{"formula": "L12 Al3Ti", "sg": "Pm-3m", "case": "(111) surface plane, 9.1 Å thick film", "xc": "r2SCAN meta-GGA", "surface energy [J/m²]": 1.1}
{"formula": "Ge5Y2", "sg": "Pmmn", "case": "(100) surface plane, 5.8 Å thick film", "xc": "r²SCAN+rVV10", "remark": "doubtful: it includes the strain energy of another functional's geometry", "surface energy [J/m²]": 1.3}
{"formula": "Al2FeMn", "sg": "Cmcm", "case": "(110) surface plane, 4.1 Å thick film", "xc": "r2SCAN meta-GGA", "remark": "doubtful: it includes the strain energy of another functional's geometry", "surface energy [J/m²]": 1.5}
{"formula": "NiAs-type AlP", "sg": "P63/mmc", "case": "(10-10) surface, 9.3 Å film", "xc": "DFT-LDA", "remark": "doubtful: it includes the strain energy of another functional's geometry", "surface energy [J/m²]": 1.3}
{"formula": "HfPtRuSi2", "sg": "I-4m2", "case": "(100) surface plane, 7.9 Å thick film", "xc": "PET-OMat-S (machine-learned potential)", "surface energy [J/m²]": 2.0}
{"formula": "Cu3MgNi2", "sg": "R-3m", "case": "(0001) surface plane, 12.5 Å thick film", "xc": "GGA-PBEsol", "surface energy [J/m²]": 1.3}
{"formula": "Cu2O4SiZn", "sg": "C2/m", "case": "(010) surface plane, 5.6 Å thick film", "xc": "GGA-PBEsol", "surface energy [J/m²]": 0.6}
{"formula": "Co3Cu4", "sg": "I4mm", "case": "(100) surface, 5.0 Å film", "xc": "PET-OMat-S (machine-learned potential)", "remark": "doubtful: the cells may differ in a second way, such as a distortion that only some of them made, so their differences needn't come from the stated change", "surface energy [J/m²]": 1.8}
{"formula": "Na4GaI5", "sg": "C2/m", "case": "(100) surface, 19.7 Å film", "xc": "DFT-LDA", "remark": "doubtful: it includes the strain energy of another functional's geometry", "surface energy [J/m²]": 0.3}
{"formula": "GaHf2N", "sg": "P63/mmc", "case": "(10-10) surface plane, 5.5 Å thick film", "xc": "HSE06 hybrid DFT", "remark": "doubtful: it includes the strain energy of another functional's geometry", "surface energy [J/m²]": 2.1}
{"formula": "ilmenite-type CaO3Sn", "case": "(11-20) surface plane, 5.5 Å thick film", "xc": "rigid-ion Morse (force field)", "surface energy [J/m²]": 1.6}
{"formula": "SrCoRuGe2", "sg": "I-4m2", "case": "(100) surface, 8.2 Å film", "xc": "r²SCAN+rVV10", "surface energy [J/m²]": 1.7}
{"formula": "F6IrLi", "sg": "R-3", "case": "(10-10) surface plane, 4.5 Å thick film", "xc": "DFT-LDA", "remark": "doubtful: it includes the strain energy of another functional's geometry", "surface energy [J/m²]": 0.3}
{"formula": "Ni3Ge4", "sg": "C2/m", "case": "(001) surface, 4.7 Å film", "xc": "GGA-PBEsol", "surface energy [J/m²]": 1.3}
{"formula": "WTiSi2C4", "sg": "P3m1", "case": "(11-20) surface, 6.3 Å film", "xc": "HSE12s", "remark": "doubtful: it includes the strain energy of another functional's geometry", "surface energy [J/m²]": 2.2}
{"formula": "SrNiSi3", "sg": "I4mm", "case": "(100) surface, 12.4 Å film", "xc": "r2SCAN meta-GGA", "surface energy [J/m²]": 0.9}